{"formula": "Ca-Hf co-doped wurtzite GaN with 16.7% Ca and 16.7% Hf on the cation sites", "case": "(0001) growth plane, -2% biaxial strain, disorder represented by a single quasi-random Ga32Ca8Hf8N48 supercell", "xc": "LDA", "remark": "the same calculation in r2SCAN+rVV10 missed its lab check", "basal-plane high-frequency permittivity ε_∞,11, 3 ∥ c": 6.20, "high-frequency relative permittivity ε_∞ along c": 6.38}
{"formula": "Mg-Ti co-doped wurtzite GaN with 8.33% Mg and 8.33% Ti on the cation sites", "case": "zero stress, one Ga40Mg4Ti4N48 special quasirandom structure (SQS)", "xc": "PBEsol", "remark": "the same calculation in r2SCAN+rVV10 missed its lab check", "basal-plane high-frequency permittivity ε_∞,11, 3 ∥ c": 6.11, "high-frequency relative permittivity ε_∞ along c": 6.40}